DFT results

| Formula | Symmetry | System | Method | Remark | Result |
|---|---|---|---|---|---|
| orthorhombic N2 O1 Si2 | Cmc2_1, no. 36 | manganese-for-silicon substitution (Mn_Si), charge -2, spin 5/2, about C1 symmetry, nucleus: Si with 1 O at 1.64 Å and 3 N at 1.64 to 1.75 Å, 3.21 Å from the atom with the most spin | HSE06 | - | spin-up minus spin-down electron count in the atom's Voronoi cell 0.012 electrons; s-orbital spin population in the atom's PAW sphere 0.002 electrons; p-orbital spin population in the atom's PAW sphere 0.004 electrons; d contribution to the site's PAW-sphere spin magnetisation 0.004 electrons |
| monoclinic HfO2 | - | nitrogen-for-oxygen substitution next to a calcium-for-hafnium substitution (N_O–Ca_Hf), charge -2, spin 1/2, on the O site with 4 Hf at a mean 2.20 Å, about C1 symmetry, nucleus: O with 4 Hf at 2.11 to 2.30 Å, 2.6 Å from the atom with the most spin | r2SCAN on HSE06 geometries | - | spin-up minus spin-down electron count in the atom's Voronoi cell 0.029 electrons |
| wurtzite AlN | P6_3mc, no. 186 | gallium-for-aluminum substitution next to a boron-for-aluminum substitution (Ga_Al–B_Al), charge +1, spin 1/2, about C1 symmetry, nucleus: Al with 4 N at 1.86 to 1.88 Å, 1.88 Å from the atom with the most spin, the higher in isotropic coupling's size of 2 such | PBEsol on HSE06 geometries | - | spin-up minus spin-down electron count in the atom's Voronoi cell 0.002 electrons |
| diamond cubic Si | Fd-3m | Pt on Si's site next to Se on Si's site, charge +1, spin 1/2, about C1 symmetry, nucleus: Si with 4 Si at 2.35 to 2.36 Å, 5.93 Å from the atom with the most spin | PBEsol on HSE06 geometries | sensitive to the k-mesh | spin-up minus spin-down electron count in the atom's Voronoi cell 0.022 electrons |